First-principles data

compound	space group	system	theory	remark	result
Sc5Sn3	P63/mcm	neutral H interstitial, 32-atom cell, Sn-rich	DFT-LDA	doubtful: it includes the strain energy of another functional's geometry	formation energy E_f -1.0 eV
paramontroseite vanadium(IV) oxide	#62	lanthanum dopant on a vanadium site (La_V), 1 in 8	r2SCAN meta-GGA	-	near-Fermi-level density of states (DOS, window half-width ≈ 0.4 eV) 0.195 states/eV per atom; spin polarization around the Fermi energy 96.56 %; total magnetic moment per cell 6 Bohr magnetons; largest single-site spin moment (m_max) 1.382 Bohr magnetons
Ca2Cu2Sn	#15	-	r2SCAN meta-GGA	-	minimum interatomic distance 2.450 Å
Pd5Ag2Te	#107	bromine dopant on a tellurium site (Br_Te), 1 in 4	r2SCAN meta-GGA	-	a-axis length 6.631 Å; lattice constant c 6.031 Å; average distance from the dopant site to its 9 nearest neighbors 2.935 Å; relative change in volume per atom 0.060 %
BaMg4Ge3	P4/mmm	neutral Ge vacancy (5-fold site), 32-atom cell, from the pure elements	BEEF-vdW	doubtful: it includes the strain energy of another functional's geometry	formation energy E_f 1.7 eV
MgZnSSe	P63mc	(10-10) surface, 3.5 Å film	HLE16	-	ionization energy 7.2 eV
ordered Ga3.5Al0.5N3P	#8	silicon dopant on a phosphorus site (Si_P) (next to 1 Al and 3 Ga), 1 in 4	r2SCAN+SOC	doubtful: it includes the strain energy of another functional's geometry	substitution energy 2.2 eV
La2Ir	#164	(10-10) facet, 3.6 Å film	HSE06 hybrid DFT	-	work function 3.0 eV
HgSnBi2	#225	(110) facet, 5.4 Å film	WC	doubtful: it includes the strain energy of another functional's geometry	surface energy σ 0.4 J m⁻²
Sc6NiGa5	Cmmm	-	HSE06 hybrid DFT	-	near-Fermi-level density of states (DOS, window half-width ≈ 0.4 eV) 0.445 states/eV per atom
MnPd2Sn	#225	(110) facet, 8.9 Å film	HSE06 hybrid DFT	doubtful: it includes the strain energy of another functional's geometry	surface energy σ 1.1 J m⁻²
Ca6Zn5Sn	#71	neutral vacancy on the zinc sublattice (V_Zn) (site 2 of 3), 24-atom cell	HISS	-	near-Fermi-level density of states (DOS, window half-width ≈ 0.4 eV) 0.423 states/eV per atom
antiperovskite Ca3SnO	-	copper dopant on a calcium site (Cu_Ca), 1 in 21	r2SCAN meta-GGA	-	a-axis length 4.814 Å; average distance from the dopant site to its 2 nearest neighbors 2.610 Å; relative change in volume per atom -0.232 %
SrPdP	#187	(11-20) facet, 8.2 Å film	MS-PBEl	-	work function 3.2 eV
HfTi2Se	#63	-	MACE-MPA-0 (machine-learned potential)	-	cell volume per atom 18 Å³ per atom
TaRh	#123	(101) facet, 9.1 Å film	HSE06 hybrid DFT	doubtful: the cells may differ in a second way, such as a distortion that only some of them made, so their differences needn't come from the stated change	near-Fermi-level density of states (DOS, window half-width ≈ 0.2 eV) 0.617 states/eV per atom
Mg2ZnO3	#36	-	HSE06 hybrid DFT	-	cell volume per atom 12 Å³ per atom
Na2ZnCuF6	#38	-	DFT (PBEsol)	-	near-Fermi-level density of states (DOS, window half-width ≈ 0.4 eV) 0.229 states/eV per atom; spin polarization around the Fermi energy -91.54 %; largest single-site spin moment (m_max) 0.724 Bohr magnetons
HfTa4Ir5	P4/mmm	-	r2SCAN meta-GGA	-	formation enthalpy -0.7 eV/atom
lithium hexahydridoplatinate(IV)	#225	indium dopant on a platinum site (In_Pt), 1 in 8	BEEF-vdW	-	total magnetic moment per cell 0.999 Bohr magnetons; largest single-site spin moment (m_max) 0.067 Bohr magnetons
ordered Cd0.5Mg0.375Zn0.125O	#1	-	mBJ	-	calculated bandgap energy 2.5 eV
LaRh6Ge3As	#187	aluminum dopant on a germanium site (Al_Ge), 1 in 9	DFT (PBEsol)	-	near-Fermi-level density of states (DOS, window half-width ≈ 0.4 eV) 0.394 states/eV per atom
CsMnVCl6	P312	-	DFT (PBEsol)	-	cell volume per atom 30 Å³ per atom
Ni3GeSi2	-	(001) slab, about 8 Å thick ({101} on the underlying tetragonal axes)	r2SCAN meta-GGA	-	near-Fermi-level density of states (DOS, window half-width ≈ 0.2 eV) 0.439 states/eV per atom
Ti3Ni5	Amm2	-	DFT (PBEsol)	-	cell volume per atom 12 Å³ per atom
TaMo3Ru10Co2	#139	-	DFT (PBEsol)	-	formation enthalpy 0.0 eV/atom
DyIr2Si2	#139	-	r2SCAN meta-GGA	-	cell volume per atom 16 Å³ per atom
Pd4Au4Bi	#139	-	HSE06 hybrid DFT	-	calculated bandgap energy 0.0 eV
Ti4Nb4Ir	#139	-	SevenNet-l3i5 (machine-learned potential)	-	bulk elastic modulus 167 GPa
Ba2Au5Ag5	#47	-	r2SCAN meta-GGA	-	near-Fermi-level density of states (DOS, window half-width ≈ 0.4 eV) 0.383 states/eV per atom
Mo12Ir2PtAl	#25	neutral vacancy on the iridium sublattice (V_Ir) (site 1 of 2), 32-atom cell	r2SCAN meta-GGA	-	average outward breathing displacement of the defect's nearest neighbours -0.059 Å; largest host-atom relaxation distance 0.078 Å
Ti2Ru3Ni2Al3	C2/m	-	SCAN+rVV10	-	near-Fermi-level density of states (DOS, window half-width ≈ 0.2 eV) 0.536 states/eV per atom